Computed values

wurtzite ZnO (P63mc), Co migration by the interstitial mechanism, path: the lowest for long-range travel within one plane, charge +2 / DD-r2SCAN (remark: a rival form or path lies close; not checked against measurements) / volume of migration, defined as +∂E_m/∂p 7.3 Å³